Simulation summary

WC predicts that Ba2LaNbO6 (Fm-3m) has a calculated smallest valence-to-conduction band gap at the same k-point of 3.029 eV. PBE gives La₄PdZnO₈ (C2/m, No. 12) a V/N of 15.6 Å³ per atom.